Simulation summary

formula  symmetry  theory  theoretical energy band gap [eV]
triclinic C15H11ClN2O3  P-1, no. 2  r²SCAN+rVV10  3.45